At the PBE level, the (110) surface of Ni (space group Fm-3m) (9.8 Å film) shows a net spin moment of 0.7 μ_B/atom. At the PBE level, a (11-20)-cut slab of intermetallic PtNiAl3 (about 8 Å thick, with Co for the outermost Al) shows a net spin moment of 0.6 μ_B/atom.